When the (010) surface of YZr2Ga (Cmcm) (10.3 Å film) is calculated with HSE06, the near-Fermi-level density of states (DOS, window half-width ≈ 0.2 eV) is 0.897 states/eV per atom.

When Pd at the Au position (site 1 of 2) in Sn2CuAu (P-1) (1 in 6) is calculated with r2SCAN, the lattice constant a is 4.240 Å, the lattice parameter b is 5.270 Å, the c-axis lattice parameter is 11.20 Å, the average bond length at the dopant site (8 nearest neighbors) is 2.718 Å and the ΔV_atom/V_atom is -1.276 %.

When Sn2Ni2Cu3Ag (R-3m) is calculated with PBEsol, the mean atomic volume is 14.0 Å³ per atom.

We ran r2SCAN on N substituting for O in K4IrO4 (C2/m) (1 in 16) (remark: doubtful: two programs disagree under PBEsol) and found that its largest atomic spin magnetic moment is 1.357 μ_B.

We ran TASK on a neutral Li interstitial in LiH2SeI (Pmma) (40-atom cell) and found that its net magnetic moment of the simulation cell (spin only) is 0.993 μ_B and its largest atomic spin magnetic moment is 0.258 μ_B.

We ran MEAM (force field) on the neutral vacancy (site 2 of 2) in dhcp Al (36-atom cell, from the pure elements) and found that its formation energy E_f is 0.68 eV.

We ran rVV10 on Sr at the Nb position in 1T-NbSe2 (1 in 9) and found that its near-Fermi-level density of states (DOS, window half-width ≈ 0.4 eV) is 0.534 states/eV per atom.

When As at the Ga position in GaTa2C MAX phase (1 in 8) is calculated with SOGGA11 (remark: doubtful: it includes the strain energy of another functional's geometry), the substitutional energy is 0.16 eV.

We ran vdW-DF-cx on La4SOSe4 (Amm2) (remark: doubtful: it includes the strain energy of another functional's geometry) and found that its formation energy referenced to the Cmcm phases of La2SSe2 and La2OSe2 is -24.46 meV per atom.

We ran PBEsol on a (100)-oriented surface of Cu5Pd2Rh (I4/mmm) (9.5 Å film) and found that its E_vac − EF is 5.04 eV.

We ran HSE06 on Fe at the Zn position in LiNbO3-type ZnGeO3 (1 in 8) (remark: doubtful) and found that its computed widest DOS gap near the Fermi level EF is 1.593 eV.

When a freestanding sheet of GeO (Imm2) (2 layers) is calculated with HSE06 (remark: doubtful), the directionally averaged hole effective mass (harmonic mean) is 3.140 m_e.

When a neutral Rb-on-Cs antisite in CsRbK2Cl4 (P2/m) (32-atom cell) is calculated with PBEsol, the computed widest DOS gap near the Fermi level EF is 4.890 eV and the computed gap between the highest occupied and lowest unoccupied levels is 4.890 eV.

When AlNi2Sc (Fm-3m) is calculated with PBEsol, the formation energy from the elements is -0.64 eV atom⁻¹.

When FeBaN3 (C2/m) is calculated with PBEsol, the total magnetic moment per atom is 0.04 μB per atom.

We ran TM on Zn2AuLaGe (I4mm) and found that its near-Fermi-level density of states (DOS, window half-width ≈ 0.2 eV) is 0.415 states/eV per atom.

We ran HSE06 on As at the Sb position (next to 3 Ca, 1 Hf and 2 Zr) in ordered CaHf0.5Zr0.5Sb2 (P2/m) (1 in 16) and found that its substitutional energy is -0.64 eV.

We ran BLYP on Ga6VTi5 (Immm) (remark: doubtful: it includes the strain energy of another functional's geometry) and found that its formation energy from the elements is -0.27 eV atom⁻¹.

When GaIrGe2 (Cmcm) is calculated with MACE-MPA-0 (machine-learned potential), the mean atomic volume is 16.8 Å³ per atom.

We ran PBEsol on a (100)-oriented surface of FeSrB (P4/nmm) (5.5 Å film) and found that its mean nearest-neighbour (NN) spacing is 2.256 Å, its film thickness measured between the outermost atomic centers is 3.924 Å and its minimum interatomic distance is 1.916 Å.

When Ag2SiSe3 (Cmc21) is calculated with HLE16, the computed band-gap energy is 1.47 eV.

We ran HISS on Mn at the Fe position in Pt4Co3Fe2 (C2/m) (25% Mn) (remark: doubtful: the cells may be in different spin or electronic states, so their differences needn't come from the stated change) and found that its near-Fermi-level density of states (DOS, window half-width ≈ 0.4 eV) is 0.264 states/eV per atom, its DOS spin polarization near EF is -26.43 % and its net magnetic moment of the simulation cell (spin only) is 29.26 μ_B.

When Sc5TiAs6 (C2/m) is calculated with r2SCAN, the lattice constant a is 6.634 Å, the lattice parameter b is 11.49 Å, the c-axis lattice parameter is 6.635 Å, the crystallographic density Dx is 5.032 g/cc, the mean nearest-neighbour (NN) spacing is 2.673 Å and the interaxial angle β in the conventional cell is 109.5 degrees.

We ran DSH on Sn substituting for W in WO3 (P-421m) (1 in 8) (remark: doubtful) and found that its net magnetic moment of the simulation cell (spin only) is 2 μ_B.

We ran LDA on a (001) film of Mg2Pd4Sn3 (about 9 Å thick ({0001} on the underlying hexagonal axes)) and found that its near-Fermi-level density of states (DOS, window half-width ≈ 0.2 eV) is 0.660 states/eV per atom.

When the (001) surface of pyrite PdN2 (Pa-3) (4.8 Å film) is calculated with PBEsol, the E_vac − EF is 4.15 eV.

When a (11-20)-oriented surface of PdIr2Fe (R-3m) (8.1 Å film) is calculated with vdW-DF, the total magnetic moment per atom is 0.66 μB per atom.

When Ga at the Zr position in rock salt ZrC (Fm-3m) (1 in 16) is calculated with PET-OMat-S (machine-learned potential), the substitutional energy is 5.44 eV.

When a neutral Pt interstitial in Ga3Pt3Sc (R-3) (28-atom cell, from the pure elements) is calculated with PBEsol, the formation energy E_f is 0.85 eV.

We ran HSE03 on a (100)-oriented surface of MoW2 (I4/mmm) (11.0 Å film) (remark: doubtful: it includes the strain energy of another functional's geometry) and found that its surface energy σ is 4.28 J m⁻².

We ran r2SCAN+rVV10 on ZrNbNiP (P21/m) and found that its mean atomic volume is 15.4 Å³ per atom.

When Cu2SiSeTe2 (Cmc21) is calculated with HLE17, the computed Eg^dir is 0.763 eV.